compound	case	theory	remark	(+1/0) charge transition level above the VBM of monolayer MoS2 [eV]
S_O defect near the amorphous HfO2/1L MoS2 interface	1.4 Å into the amorphous HfO2 from interface 2, at a site bonded to 3 Hf	TASK	one site in one model; a metastable level in HSE06; the glass itself may hold the carrier; includes a wider rearrangement of the stack; the same calculation in HSE06 missed its lab check	0.61